First-principles data

crystal	case	method	remark	onset of the O K-edge absorption (where the cross-section reaches 0.25 Mb) [eV]	centroid of the O K-edge absorption (over 528 to 548 eV) [eV]	peak energy of the O K-edge absorption (1st of 2 peaks) [eV]	peak energy of the O K-edge absorption (2nd of 2 peaks) [eV]
amorphous InGaZnO4 of low density (5.24 g/cm³)	O atom (neighbours Ga at 1.85 Å (which has 4 O), Zn at 1.98 Å (4 O), Zn at 2.00 Å (4 O), Zn at 2.29 Å (4 O); 2.15 Å from the defect) at an O vacancy (charge +2; the missing O was bonded to 1 Ga and 2 Zn; nearest metals Zn at 1.9 Å, Zn at 2.0 Å, Ga at 2.2 Å, Zn at 3.3 Å and Ga at 3.5 Å), 1 eV broadening, energy scale calibrated to ZnO's measured peak	LAK with a full core hole on r2SCAN geometries	such values missed their lab check; a learned potential made the glass	532.11	538.44	533.5	542.9